Computed values

Within r2SCAN meta-GGA, Al diffusion along the Σ19 (331)[1-10] symmetric tilt grain boundary in fcc Cu (remark: this method missed its lab check) is found to have a sum of migration energy along [1-10] and any defect formation energy of 1.25 eV, a sum of migration energy along [11-6] and any defect formation energy of 1.31 eV, a minimum activation energy over directions, referenced to bulk diffusion of -0.63 eV and a minimum Q_gb plus segregation energy, relative to lattice diffusion of -0.75 eV.

Within DFT (PBEsol), S transport along the Σ9 (114)[1-10] symmetric tilt GB in bcc Mo (remark: the same calculation in r2SCAN missed its lab check) is found to have a sum of migration energy along [1-10] and any defect formation energy of 1.28 eV.

Within r2SCAN meta-GGA, Ga diffusion along the (11-21)[1-100] symmetric tilt grain boundary in hcp Ru (remark: this method missed its lab check) is found to have a sum of migration energy along [1-100] and any defect formation energy of 3.15 eV, a sum of migration energy along [11-2-6] and any defect formation energy of 3.17 eV, a minimum activation energy over directions, referenced to bulk diffusion of -1.51 eV and a minimum Q_gb plus segregation energy, relative to lattice diffusion of -2.13 eV.

Within RPBE, Zn diffusion along the Σ3 (111)[1-10] symmetric tilt grain boundary in fcc Rh (remark: the same calculation in r2SCAN missed its lab check) is found to have a sum of migration energy along [1-10] and any defect formation energy of 2.94 eV, a sum of migration energy along [11-2] and any defect formation energy of 2.94 eV, a minimum activation energy over directions, referenced to bulk diffusion of -0.30 eV and a minimum Q_gb plus segregation energy, relative to lattice diffusion of -0.39 eV.